Q: What does r2SCAN + spin-orbit coupling give for manganic phosphate (MnPO$_{4}$) in C2/c, no. 15?
A: The orbital contribution to the Mn magnetic moment with spins oriented along [1 0 −0.81] is -0.023 μ_B and the orbital contribution to the Mn magnetic moment with spins oriented along [1 0 0.81] is -0.005 μ_B.

Task: estimate the r2SCAN+U result for Al3 Cr2 O12 Y3 in Ia$\bar{3}$d, no. 230 (at 300 K).
Answer: median free path of the heat carriers 150 nm, κ-weighted median phonon speed 4.3 km s⁻¹ and median relaxation time τ of the heat carriers 27 ps

Q: What does r2SCAN with HSE06 band edges give for a Ba self-interstitial in ordered Ba$_{0.25}$Sr$_{0.75}$O in Cmmm, no. 65 (in the growth that favours it most)?
A: The formation energy ΔE$_{f}$ with the Fermi level at the center of the bandgap is 2.27 eV.

Task: estimate the r²SCAN result for Mo2IrPt in Pmmm.
Answer: V$_{zz}$(Mo) -0.55 ×10²¹ V/m², EFG asymmetry (Mo) 0.01, Mo NQCC (absolute value) 0.290 MHz, highest nuclear quadrupole resonance frequency of molybdenum 0.087 MHz, V$_{zz}$(Ir) 7.84 ×10²¹ V/m² and EFG asymmetry (Ir) 0.57

Q: What does r²SCAN give for the 193Ir Mössbauer spectrum of NaAgIrF6 in P-31c?
A: The Ir quadrupole splitting is -6.35 mm/s, the V$_{zz}$(Ir) is -41.2 ×10²¹ V/m² and the EFG asymmetry (Ir) is 0.04.

Task: estimate the r2SCAN + spin-orbit coupling result for Co1 Ga4 Pd2 Y1 in R$\bar{3}$m, no. 166.
Answer: orbital contribution to the Co magnetic moment with spins oriented along [0.50 1 0.08] 0.063 μ_B

Task: estimate the r²SCAN result for Ag2 Au1 Y2 in I4/mmm, no. 139.
Answer: Au NQCC (absolute value) 94.2 MHz and highest nuclear quadrupole resonance frequency of gold 47.1 MHz

Q: What does r²SCAN give for Ba$_{0.7}$Si$_{0.3}$O$_{1.3}$/4H-SiC (remark: a learned potential made the glass)?
A: The insulator mass density ρ is 4.654 g/cm^3 and the relative permittivity of the insulating film at optical frequencies is 3.020.

Task: estimate the DD-RSH-CAM result for F vacancy in SrMgSbF in P4/nmm.
Answer: (1+/0) donor level above the valence band 1.45 eV and (1+/0) donor level below the conduction band 0.53 eV

Task: estimate the r²SCAN result for F6 Hg1 Sn1 in R$\bar{3}$, no. 148.
Answer: V$_{zz}$(Hg) -4.52 ×10²¹ V/m², EFG asymmetry (Hg) 0.00, Hg NQCC (absolute value) 42.3 MHz and highest nuclear quadrupole resonance frequency of mercury 21.2 MHz

Task: estimate the r2SCAN with HSE06 band edges result for a Fe interstitial defect in ceria (cerium(IV) oxide) in Fm$\bar{3}$m, no. 225 (remark: further charges may be stable).
Answer: (4+/3+) transition level above the valence band 1.04 eV and (3+/2+) triple donor level above the valence band 1.59 eV

Q: What does r²SCAN give for Au1 Ba1 In2 Si1 in I4mm, no. 107?
A: The Au NQCC (absolute value) is 205 MHz and the highest nuclear quadrupole resonance frequency of gold is 103 MHz.

Task: estimate the r2SCAN with HSE06 band edges result for S-site F in 3R beta-copper thiocyanate in R3m, no. 160 (in equilibrium with the phases into which the crystal would decompose) (remark: further charges may be stable).
Answer: formation energy ΔE$_{f}$ with the Fermi level at the center of the bandgap 0.06 eV

Task: estimate the r2SCAN with HSE06's shift result for non-crystalline GaSe (atomic ratio Ga:Se = 19:81).
Answer: calculated Tauc band gap 1.373 eV

Task: estimate the r²SCAN result for Ga2 Mn1 Ti6 in P$\bar{6}$2m, no. 189.
Answer: Curie–Weiss temperature -51 K

Task: estimate the r2SCAN+rVV10 with HSE06 band edges result for YTaO$_{4}$(001) (P2/c) covered by BiAlO$_{3}$(11$\bar{2}$0) (R3c).
Answer: conduction-band edge of BiAlO$_{3}$ above that of YTaO$_{4}$ -1.62 eV

Task: estimate the r2SCAN + spin-orbit coupling result for Cr1 In1 Ni6 in P4/mmm, no. 123.
Answer: magneto-crystalline anisotropy energy density K$_{MCA}$ -0.30 MJ/m³ and magnetic anisotropy energy (MAE) -0.18 meV per magnetic atom

Q: What does r²SCAN give for the 193Ir Mössbauer resonance in Au1 Ca1 Ga2 Ir1 in P4/nmm, no. 129?
A: The Ir quadrupole splitting is -0.87 mm/s, the V$_{zz}$(Ir) is -5.65 ×10²¹ V/m² and the EFG asymmetry (Ir) is 0.00.

Q: What does r2SCAN+rVV10 give for TaAs(001) (I4$_{1}$md) on top of VNi$_{3}$(001) (I4/mmm) (remark: the work of separation and contact potential missed their lab checks)?
A: The separation work is 3.82 J m⁻² and the minimum interfacial distance is 2.34 Å.

Q: What does r2SCAN+rVV10 give for triclinic C₁₀H₁₂CoNO₇P in No. 2?
A: The average N Bader charge is -1.31 e, the average H Bader charge is 0.22 e, the average Co Bader charge is 1.48 e, the average C Bader charge is 0.31 e, the average P Bader charge is 3.67 e and the average O Bader charge is -1.36 e.

Q: What does r2SCAN+rVV10 with HSE06 band edges give for F on Se's site in As2TeSe2 in C2/m (site 4i at 0.14 0 0.97, in the growth that favours it most)?
A: The formation energy ΔE$_{f}$ with the Fermi level at the center of the bandgap is 0.83 eV.

Task: estimate the HSE06 result for Ga-site Cu in non-crystalline InGaZnO$_{4}$ (mean over sites) (remark: this method failed its lab check; a learned potential made the glass; often metastable).
Answer: (1-/2-) double acceptor level above the valence band 3.37 eV and (1-/2-) double acceptor level below the conduction band -0.68 eV

Q: What does HSE06 + spin-orbit coupling give for the Al$_{0.0625}$Ga$_{0.9375}$As$_{0.0625}$Sb$_{0.9375}$/InP$_{0.6875}$Sb$_{0.3125}$ heterojunction, pseudomorphic on GaSb(001)?
A: The conduction-band edge of InP$_{0.6875}$Sb$_{0.3125}$ above that of Al$_{0.0625}$Ga$_{0.9375}$As$_{0.0625}$Sb$_{0.9375}$ is -0.375 eV and the calculated band gap of InP$_{0.6875}$Sb$_{0.3125}$ is 0.573 eV.

Task: estimate the r²SCAN result for Fe1 Hf3 Zn2 in Cmmm, no. 65.
Answer: energy span of the magnon dispersion 369 meV

Task: estimate the r²SCAN result for Co2 La3 Sn3 in C2/m, no. 12.
Answer: Curie–Weiss temperature -12 K

Task: estimate the r2SCAN + spin-orbit coupling result for Co1 Cs2 Li2 O4 in P$\bar{1}$, no. 2.
Answer: magneto-crystalline anisotropy energy density K$_{MCA}$ 0.095 MJ/m³ and magnetic anisotropy energy (MAE) 0.088 meV per magnetic atom

Task: estimate the r2SCAN + spin-orbit coupling result for Hf2MoFe3 in R-3m.
Answer: magneto-crystalline anisotropy energy density K$_{MCA}$ -1.23 MJ/m³ and magnetic anisotropy energy (MAE) -0.24 meV per magnetic atom

Task: estimate the r2SCAN+rVV10 with HSE06 band edges result for monolayer PbI2 on ZrN(100) (remark: the sheet didn't stay whole; this method failed a lab check: a barrier's change between two contacts, against spectra).
Answer: n-type SBH 1.189 eV

Q: What does r²SCAN give for Ba3 C3 Ir1 N3 in P6$_{3}$/m, no. 176?
A: The V$_{zz}$(Ir) is 34.4 ×10²¹ V/m² and the EFG asymmetry (Ir) is 0.00.

Q: What does r²SCAN give for Au1 In2 Pd8 in C2/m, no. 12?
A: The V$_{zz}$(Au) is 2.18 ×10²¹ V/m², the EFG asymmetry (Au) is 0.88, the Au NQCC (absolute value) is 28.8 MHz and the highest nuclear quadrupole resonance frequency of gold is 16.2 MHz.

Task: estimate the r²SCAN result for Au1 Pd2 Pt1 in R$\bar{3}$m, no. 166.
Answer: V$_{zz}$(Au) 1.33 ×10²¹ V/m², EFG asymmetry (Au) 0.00, Au NQCC (absolute value) 17.6 MHz and highest nuclear quadrupole resonance frequency of gold 8.78 MHz

Q: What does r2SCAN+rVV10 give for LaAuSb in P3m1?
A: The V$_{zz}$(Au) is 9.04 ×10²¹ V/m² and the EFG asymmetry (Au) is 0.00.